o-HfO2 in Pca21, Ta substituting for Hf, overall spin moment 2 μB when the defect charge is -1, 1 μB when it is -2 by HSE06 (remark: one charge is never the lowest (negative U)) => (2-/1-) defect level above the top of the valence band 5.41 eV, (2-/1-) defect level below the bottom of the conduction band 0.68 eV
4H-CSi, S substituting for C, minimum-energy configuration at every charge state by DD-r2SCAN (remark: not checked against measurements) => (0/1+) defect level above the top of the valence band 2.92 eV, ∂(ε(+1/0) − E_VBM)/∂P 6 meV/GPa, pressure coefficient of the (+1/0) transition level relative to the conduction band, as depth below the CBM -3 meV/GPa [measured: CSi (4H, P63mc): defect level below the conduction band = 410 meV (for S, donor, deeper level, assigned to cubic site, Hall effect)]